Simulation summary

- In4Ga3N7 [Cm, No. 8]: DFT (r2SCAN) theoretical width of the largest electronic gap close to EF 0.286 eV, theoretical energy of the lowest unoccupied state relative to the highest occupied state 0.286 eV
- RuCoNi2 [R-3m, No. 166], (10-10) slab, 5.1-Å-thick slab: hybrid DFT (HSE06) (remark: doubtful: it includes the strain energy of another functional's geometry) surface formation energy 1.79 J m-2
- Ba2ScPd4Sb3 [P-4m2, No. 115], neutral Sb vacancy (4-fold site), 30-atom simulation cell, with respect to the elemental phases: r2SCAN+SOC (remark: doubtful: it includes the strain energy of another functional's geometry) defect formation enthalpy ΔHf 4.02 eV
- YTlSeTe [P-6m2], (11-20) surface, 4.2 Å film: mBEEF ionization potential (IP) 5.77 eV
- RuRhCrFeP4 [Pm, No. 6]: r2SCAN+SOC magnetization M 0.16 μB per atom
- Rb2Cd2OSe2 [C2/m, No. 12]: DFT-PBEsol (remark: without LO-TO splitting) highest-frequency Γ mode without LO–TO splitting 562 cm-1
- MgLaSc2Pd4 [R-3m, No. 166], Ti dopant on a Sc site, substitution level 1/8: HISS DOS near EF (about ±0.4 eV) 0.539 states/eV per atom
- HfTeSe4 [P2/m, No. 10]: vdW-DF2 (remark: doubtful) hole effective mass (harmonic mean over directions) 0.270 m_0
- Ca10PbSb5 [C2/m, No. 12], two dopants in close proximity: DFT (LDA) (remark: doubtful: it includes the strain energy of another functional's geometry) pair association energy (negative favors association) -0.043 eV
- Mg2Cu4Si2S2SbTe5 [P1, No. 1], two dopants in close proximity: DFT-PBEsol (remark: doubtful) pair association energy (negative favors association) -0.245 eV
- Ca2NH [R-3m], (11-20) surface, 14.1 Å film: PET-OMat-S (machine-learned potential) surface formation energy 1.06 J m-2
- Sr2Sb [I4/mmm, No. 139], (100) slab, 9.9-Å-thick slab: DFT (r2SCAN) surface formation energy 0.49 J m-2
- LuSc2CuO6 [P-1]: MACE-MPA-0+D3(BJ) (machine-learned potential) Hill shear modulus 67.01 GPa, Young's modulus (Voigt–Reuss–Hill average) 177.6 GPa, maximum phonon frequency at Γ (simulation cell) 644.4 cm-1, enthalpy of mixing ΔH_mix from the P-1 end members Lu3CuO6 and Sc3CuO6 11.37 meV per atom, Poisson's ratio (Voigt–Reuss–Hill average) 0.325, polycrystalline longitudinal sound velocity 6.444 km/s
- ordered RbSr0.5Ca0.5As [P-4m2, No. 115], neutral Ca vacancy, supercell size: 24 atoms: MVS total spin moment per cell 2 μ_B, largest atomic spin magnetic moment 0.194 μ_B
- RbK2H2F [I4/mmm], neutral Rb-on-K antisite, 30-atom cell, from the pure elements: SevenNet-l3i5 (machine-learned potential) defect formation enthalpy ΔHf 0.12 eV
- hexagonal LaH3O3 [P63/m, No. 176], neutral Li in an interstitial position, supercell size: 28 atoms: DFT-PBEsol (remark: doubtful: the cell isn't fully relaxed) total spin moment per cell 1 μ_B, largest atomic spin magnetic moment 0.029 μ_B
- Hf3TiBi2P2 [P3m1], (11-20) surface, 5.6 Å film: DFT-PBEsol theoretical E_gap 0.00 eV
- Sc2SbBi [Pbcm, No. 57], Se dopant on a Bi site, substitution level 1/8: r2SCAN+SOC (remark: doubtful: it includes the strain energy of another functional's geometry) substitutional energy -1.81 eV
- SrCaSi [F-43m, No. 216], neutral Si vacancy, 24-atom simulation cell, with respect to the elemental phases: DFT-PBEsol defect formation enthalpy ΔHf 1.65 eV
- Ga5N2PAs2 [R3m, No. 160], (11-20) slab, 7.3-Å-thick slab: HSEsol (remark: doubtful: it includes the strain energy of another functional's geometry) surface formation energy 0.35 J m-2
- Fr2KAlCl6 [Fm-3m, No. 225], (110) slab, 7.5-Å-thick slab: N12-SX ionization potential (IP) 6.99 eV
- Sc2HfZn6 [P6/mmm, No. 191], (10-10) slab, 12.9-Å-thick slab: HISS (remark: doubtful: it includes the strain energy of another functional's geometry) surface formation energy 1.63 J m-2
- ordered ZrCuGe0.5Si0.5P [P-4m2, No. 115]: DFT (LDA) DOS near EF (about ±0.4 eV) 0.176 states/eV per atom
- Al7As3Sb4 [R3m, No. 160], P dopant on an As site (site 2 of 3), substitution level 1/12: hybrid DFT (HSE06) theoretical width of the largest electronic gap close to EF 1.129 eV, theoretical energy of the lowest unoccupied state relative to the highest occupied state 1.129 eV